DFT results

Cu2PdGe (I-4m2)
functional: r²SCAN
maximum ρλ over the transport axes: 8.61 ×10⁻¹⁶ Ω m²

Sr3Cu2Si2 (C2/m)
functional: r²SCAN
maximum ρλ over the transport axes: 61.9 ×10⁻¹⁶ Ω m²

Hf2Pd2Ag2InAl (P-4m2)
functional: r²SCAN
maximum ρλ over the transport axes: 20.4 ×10⁻¹⁶ Ω m²

ordered Ta0.5Nb0.5Te2 (P-6m2)
functional: r2SCAN+rVV10
maximum ρλ over the transport axes: 189 ×10⁻¹⁶ Ω m²
degree of transport spin polarisation: -11 %

Ba2Pt4Sn3Ge (P-4m2)
functional: r²SCAN
maximum ρλ over the transport axes: 63.7 ×10⁻¹⁶ Ω m²

Ca2MgAu4Al3 (P-4m2)
functional: r²SCAN
maximum ρλ over the transport axes: 19.3 ×10⁻¹⁶ Ω m²

La3Co2B2N3 (I4/mmm)
functional: r²SCAN
maximum ρλ over the transport axes: 60.5 ×10⁻¹⁶ Ω m²

La2ScIr4Ga3 (P-4m2)
functional: r²SCAN
maximum ρλ over the transport axes: 20.7 ×10⁻¹⁶ Ω m²

Y6CuSb2 (P-62m)
functional: r2SCAN+rVV10
maximum ρλ over the transport axes: 63.7 ×10⁻¹⁶ Ω m²
degree of transport spin polarisation: 68 %

Hf2RuIr (Cmcm)
functional: r²SCAN
maximum ρλ over the transport axes: 26.1 ×10⁻¹⁶ Ω m²

YRuIn (P21/m)
functional: r²SCAN
maximum ρλ over the transport axes: 29.1 ×10⁻¹⁶ Ω m²

CrCoB3 (Cmcm)
functional: r²SCAN
maximum ρλ over the transport axes: 22.4 ×10⁻¹⁶ Ω m²